Task: estimate the DFT (r2SCAN) result for the (11-20) surface of Mg3P2 (magnesium phosphide) [P-3m1] (10.3 Å film).
Answer: valence band maximum below the vacuum level 4.54 eV